Computed values

Calculations on the etch step (*Ge)2(*SiCl)SiCl + HCl(g) → (*Ge)2SiCl2 + *SiHCl (HCl breaking the Si-Si dimer bond; Ge in place of two of the site's Si neighbours) on Si(100)-(2×1):Cl with one Cl on each dimer atom (cell area 1.18 nm²) with r²SCAN+rVV10 yield a Si-Cl distance of the newly formed bond in the product of 2.06 angstrom and a Si-H distance of the newly formed bond in the product of 1.50 angstrom.